Calculated properties

Q: What does r2SCAN give for Al5GaP5As (P1)?
A: The hole mass (harmonic mean over directions) is 0.325 m_e, the shear modulus (Hill average) is 51.28 GPa, the Young's modulus (Hill average) is 128.7 GPa, the energy of mixing from Ga6P5As and Al6P5As in the C2 structure is 3.262 meV/atom, the Poisson's ratio (Hill average) is 0.255 and the Vickers hardness (empirical estimate) is 7.744 GPa.

Q: What does r2SCAN give for distrontium silicate (Sr<sub>2</sub>SiO<sub>4</sub>) (No. 139) (remark: doubtful)?
A: The hole mass (harmonic mean over directions) is 1.116 m_e.

Q: What does PBEsol give for Cd<sub>5</sub>HgTe<sub>6</sub> (No. 5)?
A: The hole mass (harmonic mean over directions) is 0.092 m_e, the shear modulus (Hill average) is 14.14 GPa, the Young's modulus (Hill average) is 38.09 GPa, the Poisson's ratio (Hill average) is 0.347 and the longitudinal speed of sound in a polycrystal is 3.124 km/s.

Q: What does PBEsol give for MgLaCuAsP (No. 8)?
A: The hole mass (harmonic mean over directions) is 0.358 m_e and the energy of mixing from MgLaCuP2 and MgLaCuAs2 in the P3m1 structure is 4.668 meV/atom.

Q: What does rVV10 give for an ultrathin sheet of ZrTeS<sub>4</sub> (No. 12) (5 layers)?
A: The hole mass (harmonic mean over directions) is 0.203 m_e.

Task: estimate the HSE06 result for beta-tritin tetranitride (remark: doubtful).
Answer: hole mass (harmonic mean over directions) 2.695 m_e

Task: estimate the MGGAC result for Ag<sub>2</sub>TeI<sub>6</sub> (No. 162) (remark: doubtful).
Answer: hole mass (harmonic mean over directions) 1.158 m_e

Q: What does HLE16 give for Ca<sub>3</sub>MgF<sub>8</sub> (No. 221)?
A: The hole mass (harmonic mean over directions) is 2.557 m_e.